DFT-r2SCAN gives the neutral Va_{O} defect in SnLa2O5 (No. 62) (in the oxygen-rich limit) an E_f of 3.39 eV.
DFT-r2SCAN gives the neutral Va_{O} defect in CuNa4TeO6 (No. 15) (in the oxygen-rich limit) an E_f of 3.17 eV.